Calculated properties

According to HSE, nitrogen in an interstitial position ($\mathrm{N_{i}}$) in diamond cubic silicon (energetically preferred configuration in each charge state) (remark: a charge isn't stable at this strain) has a formation energy relative to the unstrained crystal at -2% biaxial strain in the (001) plane, most stable orientation, defect charge -1, Fermi energy at the valence band edge of 43 meV.